DFT results

Within r2SCAN, ruthenium-99 Mössbauer spectra of La2RuCuZn (P2_1/m) is found to have an isomer shift against Ru metal (Ru) of 0.02 mm/s, a quadrupole coupling (Ru) of -1.06 mm/s, a field gradient Vzz (Ru) of -13.7 ×10²¹ V/m² and a field gradient's asymmetry (Ru) of 0.10.
Ruthenium-99 Mössbauer spectra of ScRuZn2 (I4/mmm) was studied in r2SCAN, where its isomer shift against Ru metal (Ru) equals -0.34 mm/s, its quadrupole coupling (Ru) equals -0.80 mm/s, its field gradient Vzz (Ru) equals -10.3 ×10²¹ V/m² and its field gradient's asymmetry (Ru) equals 0.00.
The 99Ru Mössbauer spectrum of Cs3RuCl6 (C2/m) was studied in r²SCAN+rVV10, where its isomer shift against Ru metal (Ru) equals -0.65 mm/s, its quadrupole coupling (Ru) equals 1.43 mm/s, its field gradient Vzz (Ru) equals 18.4 ×10²¹ V/m² and its field gradient's asymmetry (Ru) equals 0.02.
Ruthenium-99 Mössbauer spectra of K3Tl3RuO8 (C2/m) was studied in r2SCAN, where its isomer shift against Ru metal (Ru) equals -0.08 mm/s, its quadrupole coupling (Ru) equals 0.48 mm/s, its field gradient Vzz (Ru) equals 6.24 ×10²¹ V/m² and its field gradient's asymmetry (Ru) equals 0.77.
The 99Ru Mössbauer spectrum of Sr2GaRuO6 (C2/m) was studied in r2SCAN, where its isomer shift against Ru metal (Ru) equals 0.02 mm/s, its quadrupole coupling (Ru) equals 0.02 mm/s, its field gradient Vzz (Ru) equals 0.27 ×10²¹ V/m² and its field gradient's asymmetry (Ru) equals 0.56.
Within r2SCAN, ruthenium-99 Mössbauer spectra of K2NaRuF6 (P2_1/c) is found to have an isomer shift against Ru metal (Ru) of -0.75 mm/s, a quadrupole coupling (Ru) of -1.82 mm/s, a field gradient Vzz (Ru) of -23.5 ×10²¹ V/m² and a field gradient's asymmetry (Ru) of 0.01.
The 99Ru Mössbauer spectrum of MgHf3Ru2 (P4/mmm) was studied in r2SCAN, where its isomer shift against Ru metal (Ru) equals -0.06 mm/s, its quadrupole coupling (Ru) equals -0.22 mm/s, its field gradient Vzz (Ru) equals -2.78 ×10²¹ V/m² and its field gradient's asymmetry (Ru) equals 0.00.
Ruthenium-99 Mössbauer spectra of La2NiRuO6 (R-3) was studied in r2SCAN, where its isomer shift against Ru metal (Ru) equals -0.25 mm/s, its quadrupole coupling (Ru) equals -1.34 mm/s, its field gradient Vzz (Ru) equals -17.4 ×10²¹ V/m² and its field gradient's asymmetry (Ru) equals 0.01.
Ruthenium-99 Mössbauer spectra of Cr2Ru2N (R-3m) was studied in r2SCAN, where its isomer shift against Ru metal (Ru) equals 0.02 mm/s, its quadrupole coupling (Ru) equals 0.07 mm/s, its field gradient Vzz (Ru) equals 0.97 ×10²¹ V/m² and its field gradient's asymmetry (Ru) equals 0.95.
Within r2SCAN, ruthenium-99 Mössbauer spectra of Y5Ru2Pt (I4/mcm) is found to have an isomer shift against Ru metal (Ru) of 0.24 mm/s, a quadrupole coupling (Ru) of -0.15 mm/s, a field gradient Vzz (Ru) of -1.87 ×10²¹ V/m² and a field gradient's asymmetry (Ru) of 0.28.
Within r2SCAN, ruthenium-99 Mössbauer spectra of VRuP2 (Pmc2_1) is found to have an isomer shift against Ru metal (Ru) of -0.44 mm/s, a quadrupole coupling (Ru) of 0.54 mm/s, a field gradient Vzz (Ru) of 6.92 ×10²¹ V/m² and a field gradient's asymmetry (Ru) of 0.63.
Ruthenium-99 Mössbauer spectra of CrFeRuGe (F-43m) was studied in r2SCAN, where its isomer shift against Ru metal (Ru) equals -0.28 mm/s, its quadrupole coupling (Ru) equals -0.07 mm/s, its field gradient Vzz (Ru) equals -0.87 ×10²¹ V/m² and its field gradient's asymmetry (Ru) equals 0.00.
Ruthenium-99 Mössbauer spectra of BaRuIn4 (Pmma) was studied in r2SCAN, where its isomer shift against Ru metal (Ru) equals -0.57 mm/s, its quadrupole coupling (Ru) equals 0.13 mm/s, its field gradient Vzz (Ru) equals 1.73 ×10²¹ V/m² and its field gradient's asymmetry (Ru) equals 0.67.
The 99Ru Mössbauer spectrum of Au2RuCl6 (C2/c) was studied in r²SCAN+rVV10, where its isomer shift against Ru metal (Ru) equals -0.44 mm/s, its quadrupole coupling (Ru) equals 1.03 mm/s, its field gradient Vzz (Ru) equals 13.3 ×10²¹ V/m² and its field gradient's asymmetry (Ru) equals 0.03.
Within r2SCAN, the 99Ru Mössbauer spectrum of Sr2RuGa2 (C2/m) is found to have an isomer shift against Ru metal (Ru) of -0.35 mm/s, a quadrupole coupling (Ru) of -0.24 mm/s, a field gradient Vzz (Ru) of -3.06 ×10²¹ V/m² and a field gradient's asymmetry (Ru) of 0.06.